Calculated properties

According to optB88-vdW//r2SCAN+rVV10, the reaction Al(iBu)3 → Al(iBu)2* + iBu* (Al(iBu)3 = triisobutylaluminium) at a full inhibitor layer of (dimethylamino)trimethylsilane (bound by SiMe3(NMe2) → SiC5H14N* + ½ H2; 1.9 per nm²), less one molecule per cell, on clean Ru(0001) surface (cell footprint 1.57 nm²) (remark: not checked against measurements) has an E(adsorbed products) − E(separated reactants) of -2.48 eV. At the rev-vdW-DF2//r2SCAN+rVV10 level, the reaction F* + Hf(MeCp)2Me(OMe) → Me* + Hf(MeCp)2F(OMe) (Hf(MeCp)2Me(OMe) = methoxo(methyl)bis(methylcyclopentadienyl)hafnium) on fluorine-functionalized amorphous Al<sub>2</sub>O<sub>3</sub> at a coverage of 7.2 F/nm² (cell footprint 2.22 nm²) (remark: not checked against measurements; one patch of a glass that a learned potential made; the slab has a lower form) shows an E(adsorbed products) − E(separated reactants) of -1.08 eV.